- hexagonal Zr5RuSb3 (P63/mcm): GGA-PBE density ρ 7.94 g cm⁻³, decomposition energy (negative if stable) 46 meV per atom, E_coh per atom 5.73 eV/atom, DOS at EF 1.04 per eV per atom